Computed values

La₂SbTe₃ (P4/nmm) was studied in SG4 (remark: doubtful), where its density of states within about 0.4 eV of the Fermi level equals 0.265 states/eV per atom.